First-principles data

1. LiNOSi (Pca2_1): PET-OMAD-S (machine-learned potential) cell volume per atom 9.8 Å^3/atom
2. Bi2GeSb2Te7 (P3m1): LDA (remark: doubtful: the gap is so narrow that the bands may be inverted) hole effective mass (harmonic mean over directions) 0.071 m_e
3. CFe6Sn2Ti3 (P-3m1): LAK enthalpy of formation 0.57 eV/atom
4. Ca2Pb3Sn3 (P-4m2), +1.5% biaxial strain in the (001) plane: PET-OMAD-S (machine-learned potential) cell volume per atom 27.6 Å^3/atom
5. CSi4 (C2/m): PET-OMat-S (machine-learned potential) Voigt–Reuss–Hill shear modulus 72.30 GPa, Young's modulus (Voigt–Reuss–Hill average) 178.1 GPa, ν_VRH 0.232, empirical-model Hv 10.92 GPa, speed of sound (longitudinal, polycrystalline) 8.943 km/s, shear sound speed (polycrystalline) 5.286 km/s
6. C2SiTa (R3m): PBE+SOC (remark: doubtful: it includes the strain energy of another functional's geometry) enthalpy of formation 0.06 eV/atom
7. Al3N8V3 (R3): PET-OMat-S (machine-learned potential) enthalpy of formation -0.86 eV/atom
8. Au4P2Sr (R-3m): LDA cell volume per atom 18.8 Å^3/atom
9. PtTe4V (P2/m), -2.4% uniaxial strain along [100], other dimensions held: PBE+D3(BJ) density of states within about 0.2 eV of the Fermi energy 0.595 states/eV per atom, spin polarisation near the Fermi level 46.18 %, largest atomic spin magnetic moment 1.538 μB, strain energy 3.551 meV per atom, applied uniaxial stress (σ > 0 for tension) -1.821 GPa
10. KCoNiIn9 (P-6m2), -2.4% biaxial strain in the (10-10) plane: PBE (remark: doubtful: the k-mesh, or the interpolation on it, may be too coarse) density of states within about 0.4 eV of the Fermi energy 0.325 states/eV per atom
11. Ta2Mo4CN5 (P3m1), +2% biaxial strain in the (0001) plane, other dimensions held: r2SCAN density of states within about 0.4 eV of the Fermi energy 0.402 states/eV per atom
12. CaCu5-type lanthanum pentanickel: PBE density of states within about 0.2 eV of the Fermi energy 0.904 states/eV per atom, spin polarisation near the Fermi level -37.34 %, largest atomic spin magnetic moment 0.334 μB
13. ordered Cd0.75Hg0.25Se0.75Te0.25 (P3m1): HSE06 computed minimum direct energy gap 0.515 eV
14. AuIn2Ni3 (I4mm): PBEsol lattice parameter a 3.877 angstrom, lattice constant c 12.45 angstrom, mass per unit volume 10.69 g/cm^3, mean NN distance 2.520 angstrom
15. potassium niobate (KNbO3) (Pm-3m): PBEsol (remark: without LO-TO splitting) highest-frequency Γ mode without LO–TO splitting 487 1/cm [observed: highest zone-centre phonon = 826 cm⁻¹ (cubic, 710 K, LO3 mode, IR reflectance)]
16. zinc-blende InP (F-43m), -3% biaxial strain in the (001) plane: GW (G0W0@PBE) computed band gap 1.25 eV [observed: unstrained InP (cubic (-43m), F-43m): band gap = 1.35 eV]